Computed values

[DFT-r2SCAN] ZrIrAl (No. 189): bulk modulus K = 177 GPa
[DFT-r2SCAN] CaYAg2 (No. 123): bulk modulus K = 57 GPa
[DFT-r2SCAN] LaAl(PO4)2 (P-3): effective mass of holes in the a–b plane = 3.5 m0, mh* (∥ c) = 2.6 m0
[r2SCAN shifted to the HSE06 gap] Cs2Sb3O(PO4)3 (No. 2): static refractive index n(0) = 1.75, ion-clamped dielectric constant = 3.05, refractive index at 589 nm = 1.78, birefringence in the long-wavelength limit = 0.030, double refraction for 589 nm light = 0.033, Abbe number = 36
[DFT-r2SCAN] Tb4IrIn (No. 216): bare Drude plasma energy = 1.45 eV, energy of the lowest-lying plasmon = 12.83 eV, absorptance averaged over the solar spectrum in the opaque limit = 44 %, luminous transmittance of a 10 nm thick film = 24 %, average interband ε₂ between 800 and 2500 nm = 43
[DFT-r2SCAN] Ti6C2O (No. 136): titanium 3d density of states at the Fermi energy per eV per titanium atom = 0.68, carbon 2p density of states at the Fermi energy per eV per carbon atom = 0.057, oxygen 2p density of states at the Fermi energy per eV per oxygen atom = 0.037
[DFT-r2SCAN] Pd2Ag8Au (C2/m): principal EFG component Vzz at the Pd site = 1.17 ×10²¹ V/m², (Vxx − Vyy)/Vzz at the Pd site = 0.11, modulus of the palladium nuclear quadrupole coupling e²Qq/h = 18.7 MHz, highest zero-field quadrupole resonance frequency of the Pd nuclei = 5.61 MHz
[DFT-r2SCAN] AlRhO2 (No. 194): real part of the relative permittivity at 633 nm = -4.2, imaginary part of the relative permittivity at 633 nm = 2.7
[DFT-r2SCAN] AgAuCd2 (Fm-3m): bare Drude plasma energy = 8.81 eV, −ε′/ε″ (633 nm) = 0.63, absorptance averaged over the solar spectrum in the opaque limit = 19 %, luminous transmittance of a 10 nm thick film = 27 %, average interband ε₂ between 800 and 2500 nm = 16
[DFT-r2SCAN] Sr3Pd7Ga2 (R-3m): average atomic basin volume of strontium from Bader analysis = 18.4 Å3, average atomic basin volume of palladium from Bader analysis = 21.6 Å3, average atomic basin volume of gallium from Bader analysis = 13.8 Å3
[r2SCAN+rVV10] BaCa2SbP (No. 99): band gap pressure coefficient = -36.0 meV/GPa, calculated volume deformation potential of the band gap aV = 0.99 eV, calculated logarithmic volume derivative of the minimum direct bandgap = 1.52 eV, bulk modulus B = 27.7 GPa
[r2SCAN+rVV10] Ca3LaY2Te6 (No. 12): calcium 3d density of states at the Fermi energy per eV per calcium atom = 0.29, lanthanum 5d density of states at the Fermi energy per eV per lanthanum atom = 1.14, lanthanum 4f density of states at the Fermi energy per eV per lanthanum atom = 0.18, yttrium 4d density of states at the Fermi energy per eV per yttrium atom = 1.13, tellurium 5s density of states at the Fermi energy per eV per tellurium atom = 0.004, tellurium 5p density of states at the Fermi energy per eV per tellurium atom = 0.065